Calculated properties

A vacancy on the Ga sublattice in beta-Ga2O3 (on the Ga site with 4 O neighbours at a mean 1.84 Å, net spin 2 μB at charge -1 and 1 μB at charge -2, in a metastable form at charge -1) was studied in DD-r2SCAN + one-dimensional multiphonon theory with HSE06 coupling (remark: one charge is never the lowest (negative U); the host also self-traps holes; from an extrapolated curve; near or past the s-wave limit, so it only shows fast capture; depends on where the coupling is taken; such values missed their lab check badly, and real capture can be far faster), where its direct multiphonon capture cross-section at 300 K (hole capture at charge -2) equals 1.3e-15 cm².

Li on Hf's site in monoclinic HfO2 (space group P21/c) (net spin 2 μB at charge +1 and 1 μB at charge 0) was studied in r2SCAN + one-dimensional multiphonon theory with HSE06 coupling (remark: the same atoms are lower as another defect; one charge would lose its carrier to a band; the host also self-traps holes; from an extrapolated curve; near or past the s-wave limit, so it only shows fast capture; such values missed their lab check badly, and real capture can be far faster), where its direct multiphonon capture cross-section at 300 K (hole capture at charge 0) equals 1.8e-18 cm².

Within DD-r2SCAN + one-dimensional multiphonon theory with HSE06 coupling, a vacancy on the O sublattice in zircon-type HfSiO4 (net spin 0 μB at charge 0 and 1 μB at charge -1) (remark: one charge is never the lowest (negative U); the carrier changes its orbital on the way; from an extrapolated curve; near or past the s-wave limit, so it only shows fast capture; depends on where the coupling is taken; such values missed their lab check badly, and real capture can be far faster) is found to have a direct multiphonon capture cross-section at 300 K (electron capture at charge 0) of 3.4e-14 cm².

The Sb–vacancy pair (E center) in diamond-cubic Ge (net spin 2 μB at charge -1 and 1 μB at charge -2) was studied in HISS + one-dimensional multiphonon theory with HSE06 coupling (remark: the spin is unsure; from an extrapolated curve; other routes probably dominate; such values missed their lab check badly, and real capture can be far faster), where its direct multiphonon capture cross-section at 300 K (hole capture at charge -2) equals 9.9e-20 cm².

Within HISS + one-dimensional multiphonon theory with HSE06 coupling, a W interstitial defect in wurtzite GaN (net spin 0 μB at charge +4 and 1 μB at charge +3, in a metastable form at charge +4) (remark: the repulsion is overstated; depends on where the coupling is taken; such values missed their lab check badly, and real capture can be far faster) is found to have a direct multiphonon capture cross-section at 300 K (hole capture at charge +3) of 1.5e-22 cm².

Within HSE06 + one-dimensional multiphonon theory, a defect pair of a P-on-C substitution and a vacancy on the Si sublattice in 4H-SiC (on the hexagonal site of C and the quasi-cubic site of Si, net spin 1 μB at charge -2 and 0 μB at charge -3, in a metastable form at charge -3) (remark: the same atoms are lower as another defect; such values missed their lab check badly, and real capture can be far faster) is found to have a direct multiphonon capture cross-section at 300 K (electron capture at charge -2) of 6.5e-19 cm², a direct multiphonon capture cross-section at 150 K (electron capture at charge -2) of 6.5e-20 cm², a direct multiphonon capture cross-section at 450 K (electron capture at charge -2) of 1.7e-18 cm², a direct multiphonon capture coefficient at 300 K (electron capture at charge -2) of 1.3e-11 cm³/s and an activation energy of the capture cross-section near 300 K (electron capture at charge -2) of 0.07 eV.

A Ti interstitial defect in β-Si3N4 (space group P63/m) (net spin 3 μB at charge +1 and 2 μB at charge 0) was studied in r2SCAN + one-dimensional multiphonon theory with HSE06 coupling (remark: one charge is never the lowest (negative U); the carrier changes its orbital on the way; from an extrapolated curve; other routes probably dominate; such values missed their lab check badly, and real capture can be far faster), where its direct multiphonon capture cross-section at 300 K (electron capture at charge +1) equals 6.5e-18 cm².

A Sc interstitial defect in diamond cubic Si (space group Fd-3m) (net spin 1 μB at charge +2 and 2 μB at charge +1) was studied in HSE06 + one-dimensional multiphonon theory (remark: the spin is unsure; from an extrapolated curve; other routes probably dominate; such values missed their lab check badly, and real capture can be far faster), where its direct multiphonon capture cross-section at 300 K (electron capture at charge +2) equals 8.5e-23 cm², its direct multiphonon capture cross-section at 150 K (electron capture at charge +2) equals 1.7e-24 cm², its direct multiphonon capture cross-section at 450 K (electron capture at charge +2) equals 2.4e-21 cm², its direct multiphonon capture coefficient at 300 K (electron capture at charge +2) equals 1.8e-15 cm³/s and its activation energy of the capture cross-section near 300 K (electron capture at charge +2) equals 0.19 eV.

Within HSE06 + one-dimensional multiphonon theory, a vanadium-on-Ga substitution in InGaZnO4 (space group P2/m) (with its cations ordered, net spin 0 μB at charge +2 and 1 μB at charge +1) (remark: depends on where the coupling is taken; such values missed their lab check badly, and real capture can be far faster) is found to have a direct multiphonon capture cross-section at 300 K (hole capture at charge +1) of 3.2e-21 cm², a direct multiphonon capture cross-section at 150 K (hole capture at charge +1) of 2.4e-22 cm², a direct multiphonon capture cross-section at 450 K (hole capture at charge +1) of 1.1e-20 cm², a direct multiphonon capture coefficient at 300 K (hole capture at charge +1) of 2.6e-14 cm³/s and an activation energy of the capture cross-section near 300 K (hole capture at charge +1) of 0.09 eV.

Within HISS + one-dimensional multiphonon theory with HSE06 coupling, a W interstitial defect in zinc-blende SiGe (space group F-43m) (an ordered alloy, net spin 1 μB at charge +1 and 0 μB at charge 0) (remark: from an extrapolated curve; other routes probably dominate; such values missed their lab check badly, and real capture can be far faster) is found to have a direct multiphonon capture cross-section at 300 K (hole capture at charge 0) of 1.6e-19 cm².

Within HSE06 + one-dimensional multiphonon theory, Cu on Si's site in α-quartz SiO2 (space group P3221) (net spin 3 μB at charge 0 and 2 μB at charge -1) (remark: from an extrapolated curve; near or past the s-wave limit, so it only shows fast capture; depends on where the coupling is taken; such values missed their lab check badly, and real capture can be far faster) is found to have a direct multiphonon capture cross-section at 300 K (hole capture at charge -1) of 1.6e-14 cm², a direct multiphonon capture cross-section at 150 K (hole capture at charge -1) of 1.8e-14 cm², a direct multiphonon capture cross-section at 450 K (hole capture at charge -1) of 2e-14 cm², a direct multiphonon capture coefficient at 300 K (hole capture at charge -1) of 9.1e-08 cm³/s and an activation energy of the capture cross-section near 300 K (hole capture at charge -1) of 0.01 eV.

Within DD-r2SCAN + one-dimensional multiphonon theory with HSE06 coupling, a vacancy on the Al sublattice in wurtzite AlN (net spin 2 μB at charge -1 and 1 μB at charge -2) (remark: from an extrapolated curve; other routes probably dominate; such values missed their lab check badly, and real capture can be far faster) is found to have a direct multiphonon capture cross-section at 300 K (hole capture at charge -2) of 6.8e-24 cm².

A Cr-on-Zr substitution in m-ZrO2 (net spin 0 μB at charge +2 and 1 μB at charge +1) was studied in HISS + one-dimensional multiphonon theory with HSE06 coupling (remark: the same atoms are lower as another defect; the spin is unsure; a lower electronic state was found; the host also self-traps holes; such values missed their lab check badly, and real capture can be far faster), where its direct multiphonon capture cross-section at 300 K (hole capture at charge +1) equals 4.9e-21 cm².

Interstitial O in alpha-Al2O3 (space group R-3c) (net spin 0 μB at charge 0 and 1 μB at charge -1) was studied in HSE06 + one-dimensional multiphonon theory (remark: one charge is never the lowest (negative U); other routes probably dominate; such values missed their lab check badly, and real capture can be far faster), where its direct multiphonon capture cross-section at 300 K (hole capture at charge -1) equals 1e-18 cm², its direct multiphonon capture cross-section at 150 K (hole capture at charge -1) equals 1.2e-18 cm², its direct multiphonon capture cross-section at 450 K (hole capture at charge -1) equals 1.7e-18 cm², its direct multiphonon capture coefficient at 300 K (hole capture at charge -1) equals 8.1e-12 cm³/s and its activation energy of the capture cross-section near 300 K (hole capture at charge -1) equals 0.02 eV.

Within r2SCAN + one-dimensional multiphonon theory with HSE06 coupling, a Mn-on-Hf substitution in HfZrO4 (space group Pc) (net spin 2 μB at charge +1 and 3 μB at charge 0) (remark: the spin is unsure; may be a broken-symmetry spin state; the host also self-traps holes; from an extrapolated curve; such values missed their lab check badly, and real capture can be far faster) is found to have a direct multiphonon capture cross-section at 300 K (hole capture at charge 0) of 6.2e-17 cm².